DFT results

the reaction CH3CH2CH3* → CH3CH2CH2* + H* on Mo/Si-terminated tetragonal MoSi2(110) | harmonic transition-state theory on RPBE//rev-vdW-DF2 | log10(k$_{rev}$/s⁻¹) at 300 °C, per site at unit coverages: 8.5 | log10 of the reaction probability per incident gas molecule at 300 °C: -14.5
Ta(NtBu)(NEt2)3 adsorbed on Si(100)-(2×1), with one OH and one H on each dimer, and every OH on the same side of the row, coverage 0.42 per nm², intact | r²SCAN+rVV10 (remark: not checked against measurements; at best metastable, as a reacted form is lower in r2SCAN+rVV10) | adsorption energy (negative if bound): -1.08 eV
elementary step CHCN* + * → CH* + CN* on Mo(110) | rev-vdW-DF2 (remark: not checked against measurements) | energy of reaction with all species adsorbed separately: -0.94 eV
unsupported 2-cation-layer slab model of the rutile (P42/mnm) SnO$_2$ (100) surface, bare | r²SCAN+rVV10 (remark: not checked against measurements) | surface stress f$_{xx}$ (x along the 3.20 Å cell edge, tensile > 0): 4.86 N/m | in-plane surface stress normal to the 3.20 Å lattice vector (positive = tensile): -0.33 N/m | magnitude of the shear component of the surface stress along the 3.20 Å axis: 0.00 N/m
stepped 4H-SiC(000$\bar{1}$) surface with bilayer steps, H-terminated except at the reaction site, reaction SiH4(g) → SiH3* + H* (dissociative adsorption; SiH3 goes to the Si atom and H to the C atom) at an atom of a step's edge and the lower terrace's nearest (bare Si and bare C), 2.62 nm² cell | r²SCAN+rVV10 | d_Si-Si (new bond, final state): 2.38 Å | new H-C bond length in the product: 1.10 Å
tetragonal (P42/nmc) HfO2 with Ba on 3.12% of the cation sites and Nb on 6.25% of the cation sites, stress-free, one quasi-random Hf29Nb2BaO64 cell | DFT (PBEsol) (remark: not checked against measurements; the tetragonal cell is distorted, and is tetragonal only on average) | shortest cell edge in the pseudocubic setting: 5.088 Å | pseudocubic lattice parameter b$_{pc}$, with a$_{pc}$ ≤ b$_{pc}$ ≤ c$_{pc}$: 5.091 Å | longest pseudocubic axis: 5.161 Å
bare Ru(0001) slab, surface Ru atom (bonded to 9 Ru, and to S of the adsorbate; level with the adsorbate-free surface's top heavy atom; one of 2 alike) beside the adsorbed product of the step EtSH → SEt* + H* (EtSH dissociates at a bond to H), coverage 0.99 per nm² | r²SCAN ΔSCF on r²SCAN+rVV10 geometries (remark: its lab check passed, but had no case like this; the product may have lower forms) | Ru 3d5/2 core-electron binding energy (CEBE) from E$_F$ on a scale anchored to one measured line: 279.72 eV | Ru 3d5/2 core-level shift with respect to the substrate line: -0.28 eV | Ru 3d5/2 CLS in the initial-state approximation, relative to the substrate peak: -0.25 eV | final-state (screening) contribution to the Ru 3d5/2 binding energy shift from the substrate line: -0.03 eV
Pt(PF3)2 adsorbed on Si-terminated PtSi(011) (axes b < a < c) | rev-vdW-DF2 (remark: this method missed its lab check) | E$_f$ (vs. Pt(s), HF(g), PH$_3$(g), H$_2$(g)): -5.26 eV
monoclinic hafnium(IV) oxide, Zr–O complex ($\mathrm{Zr_{Hf}}$–$\mathrm{O_{i}}$), charge 0, at a 3-fold site of O, C1 symmetry | DFT (r2SCAN) | length of the defect's O-O bond: 1.481 Å | total spin magnetic moment: 0 Bohr magnetons
gaseous GeH3(OSiMe3), name: (trimethylsiloxy)germane | ωB97M-V//ωB97X-D3(BJ) (remark: not checked against measurements) | IE_v: 9.91 eV | adiabatic IP: 9.05 eV
amorphous InZnO_x (In/Zn = 5/1), In atom (bonded to 5 O at 2.04 to 2.27 Å), defect-free, quenched sample 1 | r²SCAN with semicore states (remark: such values missed their lab check, which had only other elements; a learned potential made the glass) | ¹¹⁵In NMR quadrupolar coupling parameter C_Q: 304 MHz
isolated Rh⁰–Ag⁰ atom pair, lowest electronic state found, head-on collision, by centre-of-mass energy | scalar-relativistic PBE0 (remark: not checked against measurements) | turning-point distance for a collision energy of 1000 eV: 0.698 Å | turning-point distance for a collision energy of 3000 eV: 0.501 Å
MgF2(110), reaction Mg* + 2 F* + 2 Ga(NMe2)3(g) → Mg vacancy + Mg(NMe2)2(g) + 2 GaF(NMe2)2(g) at a top Mg atom (originally bonded to 5 F), 1.58 nm² cell | ωB97M-V//r²SCAN+rVV10 (remark: r2SCAN+rVV10 missed its lab check on which materials etch) | overall reaction energy per removed atom: 7.44 eV
single Li atom on freestanding graphene containing a C monovacancy at 6% biaxial tension, where it lands | r²SCAN+rVV10 (remark: this method missed its lab check) | distance from the sheet's mid-plane: 1.27 Å
amorphous Ga-Zn oxide (Ga:Zn = 2:1), O atom (bonded to 3 Ga; 3.30 Å from the defect) at an O vacancy holding one H (charge +1; as H on metal; the missing O was bonded to 3 Ga; nearest metals Ga at 1.8 Å, Ga at 2.0 Å, Ga at 2.3 Å, Zn at 3.2 Å and Ga at 3.3 Å) | DFT (r2SCAN) (remark: such values missed their lab check; a learned potential made the glass) | nuclear quadrupole coupling constant C_Q of ¹⁷O: 4.47 MHz | asymmetry parameter η of the electric field gradient tensor: 0.65
gaseous Zn(OH)(iPr-amd), name: (N,N'-diisopropylacetamidinato)(hydroxo)zinc | ωB97X-D3(BJ) | net Hirshfeld charge on the Zn atom: 0.53 e | Hirshfeld partial charge of the OH fragment: -0.35 e | Hirshfeld charge on the N,N'-diisopropylacetamidinato ligand: -0.18 e
InGaZnO$_4$ in a low-density amorphous state at 4.75 g/cm³, Zn atom (bonded to 3 O; 3.21 Å from the defect) at an O vacancy holding one H (charge -1; as H on metal; the missing O was bonded to 1 In and 2 Ga; nearest metals Ga at 1.6 Å, Ga at 1.8 Å, In at 2.3 Å, Zn at 3.2 Å and Zn at 3.2 Å) | DFT (r2SCAN) (remark: not checked against measurements; a learned potential made the glass; metals trap two of the electrons, and in HSE06 such forms are almost never as stable as charge +1; without the cell's charged background, about 0.2 eV higher per unit of positive charge; with the core hole its sign may differ) | ΔE$_B$(Zn 1s, initial state) with respect to the pristine-film Zn average: 0.89 eV | ΔE$_B$(Zn 1s, initial state) with respect to the same site in the defect-free cell: 0.06 eV
Au_ad on free-standing ML 2H-MoS$_2$ | hybrid DFT (HSE06) (remark: such sites, shapes and spins missed their lab check) | N_↑ − N_↓ (q = +1): 0.0 Bohr magnetons | minimum Au–S distance for defect charge +1: 2.25 Å | height of the Au atom above the outermost atomic plane (q = +1): 2.19 Å | Bader net charge on gold in charge state +1: 0.36 e | N_↑ − N_↓ (q = 0): 1 Bohr magnetons | minimum Au–S distance for defect charge 0: 2.38 Å
gaseous InH2(OH), name: dihydrido(hydroxo)indium | binary-encounter-Bethe (BEB) theory on Hartree-Fock orbitals with an ωB97M-V threshold (remark: not checked against measurements) | total electron-impact ionization cross section at 100 eV: 6.47 Å² | total electron-impact ionization cross section at 200 eV: 5.48 Å² | total electron-impact ionization cross section at 500 eV: 3.45 Å² | total electron-impact ionization cross section at 1000 eV: 2.16 Å²
few-layer GaS (3 layers, stacking order AbbA-BccB-CaaC), sites lettered from the bottom, anions in capitals | rev-vdW-DF2 (remark: not checked against measurements) | electrostatic potential offset of layer 2 relative to layer 1 (averaged over each layer's atoms, layers labelled from the bottom): -9.6 mV | electrostatic potential offset of layer 3 relative to layer 2 (averaged over each layer's atoms, layers labelled from the bottom): -22.9 mV
bare copper (111) substrate, band of the antisymmetric Hf-Cl stretch of Cl bonded to Hf (2 modes per cell) at the reacting site after the step HfCl4 → HfCl3* + Cl*, 0.9 nm² cell | DFT (PBEsol) (remark: the product may have lower forms) | d$_{avg}$ of the bonds involved in the stretching mode: 2.319 Å
gas-phase dissociation GeH2(PMe3) → GeH2 + PMe3 | B2GP-PLYP-D3(BJ)//ωB97X-D3(BJ) (remark: not checked against measurements) | energy required to break the bond at T = 0 K: 1.54 eV
the gas-phase protolysis Ir(MeCp)(cod) + CH3OH → Ir(CH3O)(cod) + MeCpH, MeCpH: 1-methylcyclopentadiene, cod: 1,5-cyclooctadiene | r²SCAN-D4//ωB97X-D3(BJ) (remark: the same calculation in ωB97M-V missed its lab check on transition metals' reaction enthalpies) | Δ$_r$H(298 K): 166.1 kJ/mol
S at the Cu(111)/TiN(111) coincidence interface with Ti-terminated TiN, most stable interstitial site, one solute atom per 0.66 nm², matched at 4:3 surface cells, rotated by 30°, TiN strained by -2.4% and -2.4% | DFT (r2SCAN) (remark: not checked against measurements; an idealized interface, with no sites tried inside the TiN) | impurity segregation energy with respect to the substitutional position in bulk Cu (negative = attractive): -0.71 eV